With r²SCAN, we obtain for monoclinic Y₂HgO₄ (space group C2/m) a total magnetic moment per atom of 0.00 μB per atom. Calculations on trigonal SrAl₂Ge₂ (space group P-3m1) with r²SCAN yield a total magnetic moment per atom of 0.00 μB per atom.